{"formula": "In2PAs", "sg": "Pmc21", "case": "Ga substituting for In (site 2 of 2), 1 in 16", "xc": "r2SCAN", "lattice constant a [Å]": 4.217, "lattice constant b [Å]": 7.305, "lattice constant c [Å]": 6.926, "mean distance from the doped site to its 4 nearest neighbours [Å]": 2.437, "change in volume per atom [%]": -1.427}
{"formula": "K2CdN12", "sg": "C2/m", "xc": "PBEsol", "lattice constant a [Å]": 15.15, "lattice constant b [Å]": 3.757, "lattice constant c [Å]": 8.950}
{"formula": "YScZn6", "sg": "P4/mmm", "case": "Ag substituting for Zn (next to 2 Sc, 2 Y and 10 Zn), 1 in 24", "xc": "r2SCAN", "lattice constant a [Å]": 4.554, "lattice constant c [Å]": 6.470, "mean distance from the doped site to its 14 nearest neighbours [Å]": 2.991, "change in volume per atom [%]": 0.619}
{"formula": "Al1 Ga6 N7", "sg": "I-4m2", "xc": "r2SCAN", "lattice constant a [Å]": 3.169, "lattice constant c [Å]": 31.33}
{"formula": "Ni2 W1", "sg": "P6/mmm", "xc": "r2SCAN", "lattice constant a [Å]": 4.063, "lattice constant c [Å]": 2.533}
{"formula": "P1 Pd6 Sb2", "sg": "P31m", "xc": "r2SCAN", "lattice constant a [Å]": 6.910, "lattice constant c [Å]": 3.605}
{"formula": "Cr1 Ir1 Ti2", "sg": "P4/mmm", "xc": "PBEsol", "lattice constant a [Å]": 4.304, "lattice constant c [Å]": 3.005}
{"formula": "Co6 Ta1 Ti5", "sg": "Cmmm", "xc": "r2SCAN", "lattice constant a [Å]": 4.241, "lattice constant b [Å]": 12.72, "lattice constant c [Å]": 6.018, "density [g/cm³]": 7.917, "mean distance to the nearest neighbour [Å]": 2.587, "shortest distance between two atoms [Å]": 2.582}